Relaxed structures from a DFT study of the reaction In(CH3)2* → InCH3* + CH3(g) (desorption of a radical) at a surface P atom on otherwise clean InP(110)

They can include metastable forms and reference structures, such as a clean host or a free molecule. Learned potentials proposed many of the starting structures, and made any amorphous part.

A slab (C3H21In31P30), relaxed in r2SCAN+rVV10 with the first 24 atoms held:
85
Lattice="12.4857 0 0 0 11.7716 0 0 0 27.5" pbc="T T F"
H 0 1.01 6
H 4.162 1.01 6
H 8.324 1.01 6
H 0 6.896 6
H 4.162 6.896 6
H 8.324 6.896 6
H 2.081 3.589 6.261
H 6.243 3.589 6.261
H 10.405 3.589 6.261
H 2.081 9.475 6.261
H 6.243 9.475 6.261
H 10.405 9.475 6.261
In 0 0 7.429
In 4.162 0 7.429
In 8.324 0 7.429
P 2.081 4.414 7.429
P 6.243 4.414 7.429
P 10.405 4.414 7.429
In 0 5.886 7.429
In 4.162 5.886 7.429
In 8.324 5.886 7.429
P 2.081 10.3 7.429
P 6.243 10.3 7.429
P 10.405 10.3 7.429
P 4.164 1.385 9.536
P 8.324 1.391 9.532
P 12.484 1.385 9.535
In 2.082 2.854 9.459
In 6.242 2.866 9.48
In 10.405 2.866 9.481
P -0.001 7.287 9.528
P 4.163 7.268 9.542
P 8.322 7.275 9.534
In 6.237 8.747 9.476
In 2.092 8.751 9.484
In 10.399 8.752 9.477
P 2.084 4.347 11.53
P 6.242 4.311 11.587
P 10.403 4.312 11.595
In 4.182 5.813 11.625
In 8.318 5.795 11.588
In 12.473 5.807 11.577
P 2.083 10.174 11.613
P 6.249 10.177 11.595
P 10.398 10.181 11.597
In 0 11.653 11.573
In 4.168 11.655 11.576
In 8.32 11.673 11.578
P 0.004 1.401 13.638
P 4.176 1.392 13.649
P 8.291 1.408 13.646
In 2.104 2.86 13.587
In 10.388 2.848 13.724
P 4.17 7.213 13.732
P 0.015 7.287 13.676
P 8.315 7.264 13.685
In 6.21 8.73 13.743
In 10.394 8.74 13.747
In 6.216 2.932 13.764
In 2.139 8.739 13.779
In 8.288 5.367 15.348
In 12.365 5.389 15.306
In 4.181 11.291 15.338
In 8.315 11.29 15.298
In 12.465 11.285 15.306
P 2.127 4.314 15.712
In 4.333 5.799 15.889
P 6.245 4.117 15.998
P 10.367 4.1 15.983
P 6.252 10.035 15.963
P 10.393 10.042 15.957
P 2.075 10.081 15.978
H 11.803 1.615 17.057
H 4.717 1.703 17.116
In 2.008 2.262 17.181
H 3.092 7.519 17.623
C 4.044 6.991 17.679
C 0.092 1.479 17.815
H 4.849 7.722 17.764
C 3.933 1.534 17.857
H 0.172 0.435 18.121
H 3.881 0.484 18.151
H 4.054 6.338 18.553
H 4.218 2.116 18.738
H 12.255 2.059 18.684

A slab (C2H18In31P30, net moment 1 μB), relaxed in r2SCAN+rVV10 with the first 24 atoms held:
81
Lattice="12.4857 0 0 0 11.7716 0 0 0 27.5" pbc="T T F"
H 0 1.01 6
H 4.162 1.01 6
H 8.324 1.01 6
H 0 6.896 6
H 4.162 6.896 6
H 8.324 6.896 6
H 2.081 3.589 6.261
H 6.243 3.589 6.261
H 10.405 3.589 6.261
H 2.081 9.475 6.261
H 6.243 9.475 6.261
H 10.405 9.475 6.261
In 0 0 7.429
In 4.162 0 7.429
In 8.324 0 7.429
P 2.081 4.414 7.429
P 6.243 4.414 7.429
P 10.405 4.414 7.429
In 0 5.886 7.429
In 4.162 5.886 7.429
In 8.324 5.886 7.429
P 2.081 10.3 7.429
P 6.243 10.3 7.429
P 10.405 10.3 7.429
P 4.162 1.383 9.528
P 8.337 1.384 9.541
P 12.473 1.384 9.541
In 2.076 2.852 9.461
In 6.248 2.852 9.461
In 10.405 2.879 9.489
P 4.162 7.285 9.523
P 8.334 7.274 9.542
P 12.475 7.274 9.542
In 2.072 8.741 9.472
In 6.251 8.741 9.472
In 10.405 8.761 9.489
P 2.079 4.352 11.526
P 6.245 4.352 11.526
In 4.162 11.592 11.527
P 10.405 4.331 11.609
In 4.162 5.824 11.592
In 8.326 5.821 11.619
In 12.483 5.821 11.619
P 2.049 10.169 11.59
P 6.274 10.169 11.59
In 8.343 11.661 11.589
In 12.466 11.661 11.589
P 10.405 10.135 11.65
P 4.162 1.363 13.535
P 0.027 1.416 13.648
P 8.297 1.416 13.648
In 2.138 2.877 13.598
In 6.186 2.877 13.598
P 4.162 7.323 13.633
In 10.405 2.837 13.71
P 0.053 7.223 13.78
P 8.271 7.223 13.78
In 10.404 8.672 13.825
In 2.118 8.815 13.796
In 6.205 8.815 13.796
In 0.007 11.3 15.321
In 8.315 11.3 15.321
In 8.334 5.282 15.431
In 12.475 5.283 15.431
In 4.161 11.573 15.543
P 2.268 4.181 15.782
P 6.056 4.179 15.782
In 4.163 5.968 15.761
P 10.405 3.999 16.032
P 2.109 10.135 15.995
P 6.213 10.134 15.996
P 10.404 10.07 15.974
In 4.16 2.663 17.017
C 4.164 7.024 17.654
H 5.068 7.627 17.737
H 3.296 7.68 17.708
H 4.128 6.3 18.469
C 4.163 2.845 19.192
H 3.199 3.248 19.496
H 4.967 3.529 19.461
H 4.328 1.872 19.65

A slab (C2H18In31P30, net moment 1 μB), relaxed in r2SCAN+rVV10 with the first 24 atoms held:
81
Lattice="12.4857 0 0 0 11.7716 0 0 0 27.5" pbc="T T F"
H 0 1.01 6
H 4.162 1.01 6
H 8.324 1.01 6
H 0 6.896 6
H 4.162 6.896 6
H 8.324 6.896 6
H 2.081 3.589 6.261
H 6.243 3.589 6.261
H 10.405 3.589 6.261
H 2.081 9.475 6.261
H 6.243 9.475 6.261
H 10.405 9.475 6.261
In 0 0 7.429
In 4.162 0 7.429
In 8.324 0 7.429
P 2.081 4.414 7.429
P 6.243 4.414 7.429
P 10.405 4.414 7.429
In 0 5.886 7.429
In 4.162 5.886 7.429
In 8.324 5.886 7.429
P 2.081 10.3 7.429
P 6.243 10.3 7.429
P 10.405 10.3 7.429
P 0 1.385 9.527
P 4.174 1.387 9.541
P 8.313 1.386 9.54
In 2.086 2.856 9.47
In 6.243 2.879 9.488
In 10.4 2.854 9.466
P 0.002 7.308 9.504
P 8.309 7.273 9.541
In 2.111 8.747 9.475
In 10.382 8.746 9.473
In 6.232 8.756 9.487
P 4.171 7.258 9.551
P 10.403 4.347 11.548
In 0.006 5.819 11.53
In -0.001 11.593 11.525
P 2.086 4.343 11.552
P 6.241 4.327 11.602
In 8.314 5.816 11.615
P 6.241 10.138 11.643
P 2.113 10.174 11.593
P 10.369 10.174 11.59
In 4.184 11.666 11.59
In 8.295 11.666 11.59
In 4.169 5.822 11.652
P 0.003 1.363 13.528
In 2.061 2.849 13.623
In 10.424 2.817 13.596
P 0.02 7.415 13.558
P 4.157 1.402 13.664
P 8.298 1.416 13.653
In 6.209 2.911 13.752
P 4.128 7.164 13.805
P 8.359 7.226 13.768
In 6.204 8.666 13.81
In 2.16 8.813 13.798
In 10.391 8.83 13.8
In 0.014 5.545 15.146
In 4.164 11.292 15.349
In 8.318 11.297 15.323
In 8.248 5.296 15.42
In 0.001 11.553 15.519
P 1.951 4.13 15.84
P 10.538 4.144 15.826
P 6.21 4.031 16.038
In 4.242 5.689 15.964
P 6.247 10.048 15.978
P 2.051 10.128 15.999
P 10.428 10.13 15.996
In 0.088 2.614 16.981
H 2.981 7.456 17.621
C 3.918 6.909 17.723
H 4.737 7.625 17.815
H 3.884 6.273 18.607
C 12.39 2.543 19.149
H 11.486 1.999 19.414
H 12.337 3.568 19.513
H 0.779 2.042 19.559
